## ordered Sn$_{1.5}$Si$_{0.5}$C$_3$ (R3m)
BEEF-vdW results
average volume per atom: 14 Å³ per atom

## Ag$_5$Se$_2$Cl (C2/m)
HSE06 results
average volume per atom: 23 Å³ per atom

## Ga2Al4N3As3 (Cm)
PET-OMAD-S (machine-learned potential) results
remark: doubtful: this method may have relaxed the cell to another structure than the given one
average volume per atom: 17 Å³ per atom

## CaAuP (P$\bar{6}$m2)
PBEsol results
electronic density of states near the Fermi level (within about 0.2 eV): 0.249 states/eV per atom